Computed values

formula	case	theory	remark	result
otherwise adsorbate-free β2(2×4) GaAs(001)	reaction C(CH3)3* → H* + CH2C(CH3)2(g) (β-hydride elimination; the group's β H atom goes to the As atom that bore the alkyl) at the two atoms of one dimer (As-C(CH3)3 and bare As), dimer in the top layer, surface cell of 2.55 nm²	RPBE//r2SCAN+rVV10	not checked against measurements; a higher saddle may lie on the way; a lower path may exist; other bonds change too; the saddle covers only part of the step; the surface rearranged as it relaxed	forward activation energy 1.28 eV; ΔE‡_rev (adsorbed products) 0.46 eV
bixbyite indium oxide	(Ge(In) + Si(In)) complex, C1 geometry, q = +2	RPBE at r2SCAN's lattice	-	mean Si–O distance (defect Si to 4 O neighbours) 1.706 Å
isolated Ca atom on substrate-free 1T-HfSe₂ single layer with a cross-layer Se vacancy pair on nearest-neighbour top and bottom sites	-	HSE06+rVV10 on r2SCAN+rVV10 geometries	the same calculation in r2SCAN+rVV10 missed its lab check; the empty opening is metastable	E_bind at the most favourable binding site, free-atom reference, positive when bound 2.92 eV; energy of the most strongly bound site measured from the adatom state on the pristine sheet 0.16 eV
Mo(110)/amorphous Al₂O₃/Mo(110) stack	Al atom (bonded to 4 O at 1.75 to 1.82 Å; 3.1 Å into the amorphous Al2O3 from the electrode's outer plane) in a stack	PBEsol ΔSCF on r2SCAN geometries	atoms' shifts narrowly missed their lab check; one small model of the interface; the stack has a lower, rebuilt form; the shift's zero is unsure by a few tenths of an eV; the frozen core made Al's shifts 12% off in test molecules	Al 2p binding energy shift relative to the average in amorphous Al₂O₃ at 3 to 5.5 Å from the metal 0.07 eV; Al 2p ΔBE (initial state only, vs. the a-Al₂O₃ average taken 3–5.5 Å from the metal) 0.17 eV; Al 2p final-state shift vs. the mean BE in a-Al₂O₃ at 3–5.5 Å from the metal -0.10 eV
MeOH adsorbed on AlN(0001), with three F for every four top Al atoms	undissociated, 1.00 molecules/nm²	ωB97M-V//r2SCAN+rVV10	not checked against measurements; the slab has an unscreened polarization field; a bond of the surface opens	binding energy to the surface (negative if bound) -2.39 eV
rutile (titanium dioxide)	(Ga(Ti) + Ga(Ti)) complex, charge -2, atom: O with 1 Ti at 1.85 Å and 2 Ga at 1.95 Å, 2.0 Å from the defect	HSE06 ΔSCF on r2SCAN geometries	such values missed their lab check	O 1s core-level shift relative to the perfect crystal -0.07 eV
initially bare tetragonal SrTiO3(001), TiO2-ended, after replacing 5.0 O per nm² by S	in-plane supercell area: 1.21 nm2	HSE06//r2SCAN+rVV10	a rebuilt layer, which a real surface needn't reach	vacuum level shift relative to the unmodified surface, referenced to the electrostatic potential deep in the slab 0.90 eV
4H-silicon carbide	(O(C) + Sc(Si)) complex, 4H polytype, charge 0, spin 1/2, on the hexagonal site of C and the quasi-cubic site of Si, about C1 symmetry, nucleus: Sc with 1 O at 2.05 Å and 3 C at 2.11 to 2.15 Å, part of the defect, 3.05 Å from the atom with the most spin	HSE06	-	local spin population from Voronoi analysis 0.097 electrons; N_s↑ − N_s↓ in the atom's PAW sphere 0.003 electrons; local p-channel spin population (PAW-sphere projection) 0.013 electrons; integrated d spin density inside the atomic PAW sphere 0.044 electrons